Computed values

| Crystal | Symmetry | Method | Result |
|---|---|---|---|
| C7H2AgI3O2 | P21/c | r2SCAN+rVV10 | second-order elastic constant C44 15.6 GPa; second-order elastic constant C55 8.9 GPa; second-order elastic constant C66 11.5 GPa; second-order elastic constant C15 -4.5 GPa; second-order elastic constant C25 2.4 GPa; second-order elastic constant C35 -9.0 GPa |
| FeSeTe | P2/m, monoclinic | r²SCAN | second-order elastic constant C44 31.8 GPa; second-order elastic constant C55 36.5 GPa; second-order elastic constant C66 26.0 GPa; second-order elastic constant C15 18.1 GPa; second-order elastic constant C25 4.2 GPa; second-order elastic constant C35 26.5 GPa |
| GeLaSc | P4/nmm, tetragonal | r²SCAN | second-order elastic constant C11 112 GPa; second-order elastic constant C12 38.7 GPa; second-order elastic constant C13 38.0 GPa; second-order elastic constant C33 115 GPa; second-order elastic constant C44 36.6 GPa; second-order elastic constant C66 42.5 GPa |
| Be2Te3Zn | Cc, monoclinic | r²SCAN | second-order elastic constant C44 31.8 GPa; second-order elastic constant C55 31.4 GPa; second-order elastic constant C66 38.4 GPa; second-order elastic constant C15 9.5 GPa; second-order elastic constant C25 -9.1 GPa; second-order elastic constant C35 0.5 GPa |